DFT results

Q: What does PBE give for a (001) film of NiGe (about 9 Å thick, with Al for the outermost Ge)?
A: The work function φ is 4.03 eV.

Task: estimate the HSE03 result for a (100)-oriented film of ordered PtGe0.5Si0.5 (~7 Å thick, indexed on the ordered crystal's axes) (remark: doubtful: this k-mesh is coarse for a metal).
Answer: work function φ 4.97 eV

Task: estimate the r2SCAN+D3(BJ)-ATM result for a neutral rubidium vacancy defect in cubic perovskite RbCaF3 (supercell of 40 atoms) (remark: doubtful: the cell's symmetry or starting geometry may have kept it from a lower structure).
Answer: maximum atom-resolved spin moment 0.054 Bohr magnetons

Q: What does PBEsol+D3(BJ) give for ordered In0.5Ga0.5Te0.75S0.25 (R3m, #160) (remark: doubtful: it includes the strain energy of another functional's geometry)?
A: The excess enthalpy over a mechanical mixture of R3m InGaS2 and R3m InGaTe2 is 57.49 meV/atom.

Q: What does PW91 give for the (110) NbRu2Al surface (P4/mmm, #123) (film 6.6 angstroms in thickness) (remark: doubtful: it includes the strain energy of another functional's geometry)?
A: The surface energy per unit area is 2.29 J/m².

Task: estimate the PBE result for the (010) NiCu2 surface (Immm, #71) (film 5.4 angstroms in thickness).
Answer: surface energy per unit area 1.77 J/m²

Task: estimate the PBEsol result for the (100) MnP-type CrP surface (Pnma, #62) (film 10.6 angstroms in thickness) (remark: doubtful).
Answer: average nearest-neighbour interatomic distance 2.286 Å, separation of the film's two opposite outermost atomic planes 9.644 Å and shortest interatomic distance 2.246 Å

Q: What does PBEsol+D3(BJ) give for chalcopyrite CuInSe2 (remark: doubtful: it includes the strain energy of another functional's geometry)?
A: The formation energy per atom is -0.33 eV per atom.
Experiment gives it a formation enthalpy of -200 kJ/mol.